Si(100)-(2×1) with every dimer capped by one NH₂ and one H, the NH₂ groups aligned on one side of the row, surface Si atom (bonded to 3 Si, and to F of the adsorbate; 2.8 Å below the adsorbate-free surface's top heavy atom) beside reacted NF3 (split into N (on Si) and 3 × F (on Si)), surface coverage 0.85 nm⁻² by r²SCAN ΔSCF on r²SCAN+rVV10 geometries (remark: other products may be lower) -> binding energy E_b of the silicon 2p3/2 level with respect to the vacuum level of the surface without adsorbates (calibrated to one measured line) 104.33 eV, Si 2p3/2 binding energy shift relative to the substrate peak 1.08 eV, initial-state contribution to the substrate-referenced silicon 2p3/2 binding-energy shift 0.78 eV, final-state term of ΔE_B(Si 2p3/2) relative to the substrate peak 0.30 eV
α-cristobalite SiO₂(101) surface with 4.9 F atoms per nm², surface Si atom (bonded to F and 3 O, and to N of the adsorbate; 1.2 Å below the adsorbate-free surface's top heavy atom) beside intact adsorbed Sn(NMe2)4, surface coverage 0.61 nm⁻² by PBEsol ΔSCF on r²SCAN+rVV10 geometries (remark: its lab check passed, but had no case like this) -> binding energy E_b of the silicon 2p3/2 level with respect to the vacuum level of the surface without adsorbates (calibrated to one measured line) 109.08 eV, Si 2p3/2 binding energy shift relative to the substrate peak -0.42 eV
bare Si0.5Ge0.5(100), with buckled dimers (p(2×2)), surface Si atom (bonded to 2 Si and Ge, and to Cl and Ti of the adsorbate; 0.7 Å below the adsorbate-free surface's top heavy atom) beside reacted TiCl4 (split into Cl3Ti (on Ge and Si) and Cl (on Si)), coverage 0.82 per nm² by r²SCAN ΔSCF on r²SCAN+rVV10 geometries (remark: its lab check passed, but had no case like this; one random arrangement of the alloy; other products may be lower) -> binding energy E_b of the silicon 2p3/2 level with respect to the vacuum level of the surface without adsorbates (calibrated to one measured line) 105.02 eV, Si 2p3/2 binding energy shift relative to the substrate peak 0.81 eV, initial-state contribution to the substrate-referenced silicon 2p3/2 binding-energy shift 0.68 eV, final-state term of ΔE_B(Si 2p3/2) relative to the substrate peak 0.13 eV
bare monoclinic-phase HfO₂ (1̄11) substrate, Si atom (in C4H12NSi; bonded to 2 H and N, and to O of the surface) of the adsorbed product of the step SiH2(NEt2)2 → SiH2(NEt2)* + NEt2*, surface coverage 0.76 nm⁻² by r²SCAN ΔSCF on r²SCAN+rVV10 geometries (remark: its lab check passed, but had no case like this; the product may have lower forms) -> binding energy E_b of the silicon 2p3/2 level with respect to the vacuum level of the surface without adsorbates (calibrated to one measured line) 106.85 eV
beta-Si₃N₄ (101̄0) (clean surface), surface Si atom (bonded to 3 N, and to Cl of the adsorbate; 0.4 Å above the adsorbate-free surface's top heavy atom; Si-N 1.68 to 1.76 Å, Si-adsorbate Cl 2.05 Å) beside reacted SiCl4 (split into Cl2Si (on N) and 2 × Cl (on Si)), surface coverage 0.76 nm⁻² by r²SCAN ΔSCF on r²SCAN+rVV10 geometries (remark: its lab check passed, but had no case like this; other products may be lower) -> binding energy E_b of the silicon 2p3/2 level with respect to the vacuum level of the surface without adsorbates (calibrated to one measured line) 108.30 eV, Si 2p3/2 binding energy shift relative to the substrate peak 0.91 eV, initial-state contribution to the substrate-referenced silicon 2p3/2 binding-energy shift 0.84 eV, final-state term of ΔE_B(Si 2p3/2) relative to the substrate peak 0.07 eV
bare, unpassivated NiSi(010) (space group No. 62, Pnma setting, b shortest), surface Si atom (bonded to 4 Ni and Si, and to Ti and I of the adsorbate; level with the adsorbate-free surface's top heavy atom) beside intact adsorbed TiI4, surface coverage 0.89 nm⁻² by PBEsol ΔSCF on r²SCAN+rVV10 geometries (remark: its lab check passed, but had no case like this; the thin slab distorts; the surface is metastable, as it has a lower form; partly dissociated, with a bond stretched by over 18%; at best metastable, as a reacted form is lower) -> BE(Si 2p3/2) relative to the Fermi edge with single-line experimental calibration 99.68 eV, Si 2p3/2 binding energy shift relative to the substrate peak -0.09 eV
pristine (001) facet of C54-type TiSi₂, surface Si atom (bonded to 4 Ti and Si, and to C of the adsorbate; level with the adsorbate-free surface's top heavy atom) beside intact adsorbed CF, surface coverage 0.64 nm⁻² by RPBE ΔSCF on r²SCAN+rVV10 geometries (remark: its lab check passed, but had no case like this; the thin slab distorts; the surface is metastable, as it has a lower form; at best metastable, as a reacted form is lower) -> BE(Si 2p3/2) relative to the Fermi edge with single-line experimental calibration 99.39 eV, Si 2p3/2 binding energy shift relative to the substrate peak 0.31 eV
bare cubic TaN(100), distorted, Si atom (bonded to H and 3 Cl, and to Ta of the surface) of intact adsorbed SiHCl3, coverage 0.65 per nm² by PBEsol ΔSCF on r²SCAN+rVV10 geometries (remark: its lab check passed, but had no case like this; the thin slab distorts; the surface is metastable, as it has a lower form; partly dissociated, with a bond stretched by over 18%; the slab is probably too thin, so it may be 0.4 eV off; at best metastable, as a reacted form is lower) -> BE(Si 2p3/2) relative to the Fermi edge with single-line experimental calibration 101.25 eV
hydroxylated α-Al₂O₃(0001) substrate with 5.1 × 10¹⁴ terminal and 5.1 × 10¹⁴ bridging OH groups per cm², Si atom (in ClH2Si; bonded to 2 H and Cl, and to O of the surface) of reacted SiH2Cl2 (split into ClH3OSi (with OH from the slab, with no bond to the surface) and Cl (on Al)), surface coverage 0.73 nm⁻² by HSE06 ΔSCF on r²SCAN+rVV10 geometries (remark: its lab check passed, but had no case like this; other products may be lower) -> binding energy E_b of the silicon 2p3/2 level with respect to the vacuum level of the surface without adsorbates (calibrated to one measured line) 107.51 eV